{"formula": "zinc-blende InP", "sg": "F-43m", "xc": "HSE06", "calculated electronic band gap [eV]": 1.42, "experiment": "band gap 1.3 eV (300 K)"}
{"formula": "ScRbO₂", "sg": "P6₃/mmc", "xc": "r2SCAN", "ρ [g/cc]": 4.095, "average nearest-neighbor distance [Å]": 2.247, "lattice parameter a [Å]": 3.267, "c [Å]": 14.25, "average nearest-neighbor distance at the 2-coordinate Rb site [Å]": 2.516, "experiment": "a = 3.25, c = 12.79 Å (β, X-ray diffraction)"}
{"formula": "YSc₂InN₄", "sg": "Pmmm", "xc": "vdW-DF-cx", "remark": "doubtful", "harmonic mean of the directional hole effective masses [m_e]": 0.590}
{"formula": "NbSnS₂Se₂", "sg": "P-6m2", "case": "at 1 GPa", "xc": "r²SCAN+D3(BJ)", "DOS within ~0.2 eV of EF [states/eV per atom]": 0.590}
{"formula": "Sc₆As₂PSb₃", "sg": "C2/m", "xc": "HSE12", "DOS within ~0.4 eV of EF [states/eV per atom]": 0.113}
{"formula": "ordered Ba₀.₅Sr₀.₅NiO₃", "sg": "Fm-3m", "xc": "TM", "remark": "doubtful", "DOS within ~0.4 eV of EF [states/eV per atom]": 0.962, "spin polarization ratio near the Fermi energy [%]": -43.10}
{"formula": "Pd₂AgZn", "sg": "Fm-3m", "case": "at 4 GPa", "xc": "PBEsol", "volume [A^3/atom]": 14.4}
{"formula": "ScSn₃C₃N", "sg": "Pm", "xc": "LDA", "effective mass of electrons [m_e]": 0.55}